Calculated properties

With HSE06, we obtain for the Si vacancy near the interface of a SiO2 layer on 4H-SiC(1-100) (at a depth of 5.5 Å in the 4H-SiC from interface 1, site bound to 4 C) (remark: one site in one model; this method missed its lab check) an isotropic C-13 hyperfine coupling of the atom with the most spin (charge state -1) of 47.9 MHz.